{"compound": "amorphous HfO2 with 6.7 OH per nm²", "system": "tetrakis(dimethylamido)hafnium adsorbed on a full inhibitor layer of benzoic acid (bound by PhCOOH + OH* → C7H5O2* + H2O; 5.0 per nm²), 1.19 nm² cell", "method": "transition-state theory on optB88-vdW//r²SCAN+rVV10", "remark": "not checked against measurements; one patch of a glass that a learned potential made; with estimated vibrations", "log10 of the rate constant of molecular desorption in s⁻¹ (150 °C)": 8.4, "log10 of the rate constant of molecular desorption in s⁻¹ (250 °C)": 10.4, "log10 of the rate constant of molecular desorption in s⁻¹ (350 °C)": 11.8}
{"compound": "clean (110) facet of W", "system": "(cyclopentadienyl)tris(dimethylamido)hafnium adsorbed on a full inhibitor layer of butanethiol (bound by BuSH → C4H9S* + ½ H2; 6.1 per nm²), less one molecule per cell,, in-plane cell area 1.48 nm²", "method": "transition-state theory on optB88-vdW//r²SCAN+rVV10", "remark": "not checked against measurements; the reference layer relaxed to a lower form; with estimated vibrations", "log10 of the rate constant of molecular desorption in s⁻¹ (150 °C)": 10.5, "log10 of the rate constant of molecular desorption in s⁻¹ (250 °C)": 12.1}
{"compound": "amorphous Al2O3 with 7.2×10¹⁴ OH/cm²", "system": "HfCl4 adsorbed on a full inhibitor layer of bis(dimethylamino)dimethylsilane (bound by SiMe2(NMe2)2 + H* → SiC4H12N* + C2H7N; 1.8 per nm²), in-plane cell area 1.11 nm²", "method": "transition-state theory on optB88-vdW//r²SCAN+rVV10", "remark": "not checked against measurements; one patch of a glass that a learned potential made; the slab has a lower form; with estimated vibrations", "log10 of the rate constant of molecular desorption in s⁻¹ (150 °C)": 2.9, "log10 of the rate constant of molecular desorption in s⁻¹ (250 °C)": 5.6, "log10 of the rate constant of molecular desorption in s⁻¹ (350 °C)": 7.4}
{"compound": "(0001) face of ruthenium with atomic oxygen adsorbed in one of every four hcp hollows (2×2 periodicity)", "system": "bis(ethylcyclopentadienyl)ruthenium adsorbed on a full inhibitor layer of butanethiol (bound by BuSH → C4H9S* + ½ H2; 5.7 per nm²), less one molecule per cell,, in-plane cell area 1.76 nm²", "method": "transition-state theory on optB88-vdW//r²SCAN+rVV10", "remark": "not checked against measurements; the reference layer relaxed to a lower form; with estimated vibrations", "log10 of the rate constant of molecular desorption in s⁻¹ (150 °C)": 9.8, "log10 of the rate constant of molecular desorption in s⁻¹ (250 °C)": 11.5, "log10 of the rate constant of molecular desorption in s⁻¹ (350 °C)": 12.5}